Simulation summary

Compound	Space group	System	Theory	Average electron effective mass [mₑ]
ordered Sn₀.₅Ge₀.₅O₂	I4₁/amd	-	r2SCAN	0.20
Cs₂InBiBr₆	Fm-3m	(001) plane strained biaxially by -2%	r2SCAN	0.12